Calculations on BaSrScTaO6 (space group F-43m, no. 216) with DFT (r2SCAN) yield an average electron effective mass of 0.58 m₀.

With DFT (r2SCAN), we obtain for Na2BiSbO6 (space group R3, no. 146) an average electron effective mass of 0.45 m₀.

With r2SCAN+D3(BJ)-ATM, we obtain for GaI3O9 (space group P6_3, no. 173) an average electron effective mass of 0.80 m₀.

With DFT (PBEsol), we obtain for Ca2HfZrS6 (space group Pmc2_1, no. 26) an average electron effective mass of 0.48 m₀.